compound, space group, case, method, remark, result
breakdown of Al(CH₃)Br₂ already adsorbed on molybdenum (111) into AlBr₂* and CH₃*, -, -, r2SCAN+rVV10//rev-vdW-DF2, the same calculation in rev-vdW-DF2 missed its lab check, "forward barrier E_a,fwd, referenced to the adsorbed reactant 0.57 eV; apparent activation barrier, referenced to the gas-phase reactant -3.64 eV"
lone chromium atom on a free-standing one-layer 1H-MoSe₂ membrane with one missing Se atom in the top face, -, "deposited from above, final relaxed position", r2SCAN+rVV10, -, "Bader charge of Cr 0.66 e; Hirshfeld spin population of Cr, N↑ − N↓ 4.11 Bohr magnetons; N↑ − N↓ 4 Bohr magnetons; shortest Cr-Mo distance 2.71 Å"
"acetic acid adsorbed on hydroxylated monoclinic HfO2(-111), with 2.3 terminal OH and 2.3 bridging OH per nm²", -, "not dissociated, surface concentration 0.76E14 cm-2", r2SCAN+rVV10, "at best metastable, as a reacted form is lower in r2SCAN+rVV10", "minimum O-Hf distance between adsorbate O and surface Hf 2.18 Å; shortest hydrogen-to-acceptor distance, O-H···O, with the H from the adsorbate 1.37 Å; largest change in O-H bond length on adsorption 0.119 Å; largest change in C-O bond length on adsorption -0.076 Å; largest change in C-H bond length on adsorption 0.007 Å"
amorphous InGaZnO4, -, "In atom (bonded to 6 O; to 5 O without the defect; 3.12 Å from the defect) at interstitial H (charge -1; as a hydroxyl; nearest metals Zn at 2.2 Å, Ga at 2.2 Å, Ga at 2.6 Å, Zn at 2.8 Å and In at 3.1 Å)", HSE06 on r2SCAN geometries, "such values missed their lab check, which had only other elements; a learned potential made the glass; metals trap two of the electrons, and in HSE06 such forms are almost never as stable as charge +1; includes a lasting rearrangement of the glass", ¹¹⁵In quadrupole coupling C_Q (eQV_zz/h) -362 MHz
"methylated amorphous SiO2 (a model of SiOCH), with 2.8 Si-CH3 and 1.4 OH per nm²", -, "reaction O-[C3H9Si]* + Ta(NMe2)5 → O-Ta(NMe2)4* + [C3H9Si]NMe2 (Ta(NMe2)5 = pentakis(dimethylamido)tantalum) at a full inhibitor layer of (dimethylamino)trimethylsilane (bound by SiMe3(NMe2) + H* → SiC3H9* + C2H7N; 0.7 per nm²), 1.45 nm² cell", optB88-vdW//r2SCAN+rVV10, not checked against measurements; one patch of a glass that a learned potential made; the slab may have a lower form, reaction energy from the separated reactants to the adsorbed products -0.87 eV
bare Ru(0001) surface, -, "surface Ru atom (bonded to 9 Ru, and to F of the adsorbate; level with the adsorbate-free surface's top heavy atom) beside reacted SiMe3F (split into C2H6FSi (on Ru) and CH3 (on Ru)), adsorbed at an areal density of 0.99/nm²", r2SCAN+rVV10, other products may be lower, shortest Ru-Ru bond distance 2.56 Å; longest Ru–Ru bond length 2.78 Å; d(Ru–F_ads) 2.27 Å
clean TiC(100) surface with an adsorbed Au_4 cluster, -, lowest-energy non-flat-lying structure, r2SCAN+rVV10, -, "shortest Au-Au bond length in the cluster 2.68 Å; minimum distance to surface C atoms 2.05 Å; Σq_Bader over the cluster atoms -0.43 e; μ_spin(cluster), Hirshfeld 0.0 Bohr magnetons; E_adh (vs. isolated cluster at its as-adsorbed geometry, positive if bound) 6.79 eV"
N loss from adsorbed MoN(CO) to give Mo(CO)* and N* on β-Mo₂N(001) with Mo/N termination, -, -, rev-vdW-DF2, this method puts whole depositions too far uphill, "energy change of the surface reaction, each species adsorbed on its own 0.17 eV"
Ag in place of one Si atom 1.5 Å below the Si-terminated IrSi(011) surface, -, axes b < a < c, BEEF-vdW on rescaled rev-vdW-DF2 geometries, "the same calculation in rev-vdW-DF2 missed its lab check on pure metals; metastable, as the impurity lies lower away from the site; reference state: a whole plane shifted sideways, so it may depend on the slab's size", "impurity segregation energy, E(this site) − E(same site type 4.5 Å deep) -0.20 eV"
CH₃N(CH)CHCN(CH₂)CH₃(ads) → CH₃N(C)CHCN(CH₂)CH₃(ads) + H(ads) on the Co(0001) surface, -, -, rev-vdW-DF2, -, "C-H bond length in the transition state (breaking bond) 1.52 Å; ν_imag of the transition state (magnitude, slab frozen) 726 cm⁻¹; net Bader charge of the adsorbate at the transition state -1.13 e; ΔZPE‡ (forward) -0.12 eV"
gas-phase dissociative electron attachment e⁻ + Si(NMe2)3(OH) → Si(NMe2)2(OH)⁻ + NMe2, -, -, r2SCAN-D4//ωB97X-D3(BJ), not checked against measurements, 0 K thermochemical threshold energy 2.95 eV
rhombohedral LaAlO3, R-3c, "interstitial H, in its lowest form at each charge", r²SCAN, "rough, as the host's stress is far from linear; not checked against measurements", "lowest principal value of the elastic dipole tensor for q = +1, E_F = E_VBM (positive = expansive) 1.1 eV; middle eigenvalue of the elastic dipole tensor, charge state +1, E_F at the valence band maximum (positive for lattice expansion) 3.3 eV; largest principal value of the elastic dipole tensor in charge state +1 with the Fermi level at the VBM (positive for lattice expansion) 11.2 eV"